Computed values

tetragonal intermetallic RaFe2Bi2 (space group I4/mmm)
functional: HSE06
near-Fermi-level density of states (DOS, window half-width ≈ 0.2 eV): 0.297 states/eV per atom
spin polarization near the Fermi level: -13.77 %
largest local magnetic moment (spin contribution): 3.046 μB